First-principles data

[r2SCAN] alpha-quartz GeO2 (space group P3121), Al on Ge's site next to interstitial H, charge 0, C1 symmetry, local vibrational mode: the highest of 6, mainly a stretch of O-H: harmonic vibrational frequency = 3440 cm-1, harmonic wavenumber with deuterium substituted for the hydrogen atom of the defect = 2506 cm-1, harmonic LVM frequency with one ¹⁶O located 0.98 Å from the defect H replaced by ¹⁸O = 3429 cm-1
[PBEsol] hydroxylated α-Al2O3(0001) slab bearing 15.3 bridging OH per square nanometer of surface, band of the bend of OH bonded to two Al (the 6th highest in wavenumber of 7 such; 3 modes per cell) at the reacting site before the step O-H* + (O)2MoF4* → (O)3MoF3* + HF (earlier: MoF6 binds at O-H and loses F as HF, then the grafted group loses F as HF to another O-H), A_cell = 1.4 nm² (remark: such values missed their lab check in r2SCAN+rVV10; less sure, as it couples to atoms that were held): mean harmonic wavenumber weighted by IR intensity = 658 cm-1
[PBEsol] Si0.5Ge0.5(100) with every dimer's Si capped by OH and its Ge by H, the OH groups on alternate sides of the row, band of the antisymmetric deformation of CH3 bonded to N (12 modes per cell) at the reacting site after the step O-H* + Hf(NMe2)4 → O-Hf(NMe2)3* + HNMe2, A_cell = 1.2 nm² (remark: one random arrangement of the alloy; the product may have lower forms): mean harmonic wavenumber weighted by IR intensity = 1410 cm-1
[rev-vdW-DF2] Rh(111) with no preadsorbed species, band of the symmetric N-C stretch of CH3 bonded to N (one mode per cell) at the reacting site after the step SiMe3(NMe2) → SiMe3* + NMe2*, A_cell = 1.0 nm² (remark: such values missed their lab check in r2SCAN+rVV10; the product may have lower forms): harmonic frequency = 893 cm-1